Simulation summary

We ran r²SCAN+rVV10//rev-vdW-DF2 on CH$_{3}$CHOH on Ir(111) with 2.9 preadsorbed PF$_{3}$ per nm² (supercell area of 1.03 nm²) (remark: the same calculation in rev-vdW-DF2 missed its lab check on clean surfaces) and found that its formation energy referenced to gas-phase CH$_{4}$, H$_{2}$O and H$_{2}$ is 1.07 eV and its change in adsorption energy relative to the clean surface (positive = weaker binding) is -0.04 eV.
We ran optB88-vdW//rev-vdW-DF2 on HCOO adsorbed on Ru(10-15) precovered with 8.9 O per nm² (1.35 nm² cell) (remark: the same calculation in rev-vdW-DF2 missed its lab check on clean surfaces; the search may have missed a lower arrangement of the layer) and found that its formation energy referenced to gas-phase H$_{2}$O, CH$_{4}$ and H$_{2}$ is 0.80 eV and its change in adsorption energy relative to the clean surface (positive = weaker binding) is 0.89 eV.